DFT results

tetragonal In₂GeTe (101) in I4̄2d (terminated by a half layer of Te, with In beneath, from the bulk band edges) was studied in HSE06, where its electron affinity equals 4.79 eV.
Within r²SCAN, the (11-4) surface of Cu10Hg3Zn2Sn5S20 in C2 (ending in Hg3Zn2Sn5S10 over Cu10S10, from the bulk band edges) is found to have an electron affinity of 5.08 eV.